Q: What does r²SCAN+D4 give for C$_3$HS$_5$Cl (#1)?
A: The ρ is 2.09 g/cm³ and the energy relative to competing phases is 250 meV per atom.

Q: What does HSEsol give for At$_2$Cs$_3$I$_2$Tl (#225)?
A: The computed band-gap energy is 3.06 eV.